Al₆As₅P (P31m, #157); PBE (remark: doubtful); average electron effective mass 0.20 m₀
Ga6P5N (P31m); r2SCAN; average electron effective mass 0.15 m₀
K₂La₂O₁₂SnZr₃ (I4mm, #107); PBE (remark: doubtful); average electron effective mass 0.77 m₀
Hf₃SSe₅ (R3, #146), free-standing 2D crystal, number of layers: 1; rSCAN; average electron effective mass 0.38 m₀
InAlAsP (Cm); PBEsol; average electron effective mass 0.10 m₀
HfSSe (C2/m, #12), free-standing 2D crystal, thickness of 2 layers; PBE+D3(BJ); average electron effective mass 0.46 m₀
Sn4S7Se (Cm); PBE+D3(BJ) (remark: doubtful); average electron effective mass 0.37 m₀
AsFPt (P3m1, #156); GLLB-SC; average electron effective mass 0.71 m₀
Al7P3SbAs3 (P1); vdW-DF-cx (remark: doubtful); average electron effective mass 0.32 m₀
HfGeO₄ (hafnium germanate) (P2₁/m, #11); PBEsol; average electron effective mass 0.49 m₀
ZnIn₂Se₄ (zinc indium selenide) (Aem2, #39); PW91; average electron effective mass 0.11 m₀
SSeW (R3m, #160), free-standing 2D crystal, thickness of 3 layers; LAK (remark: doubtful); average electron effective mass 0.35 m₀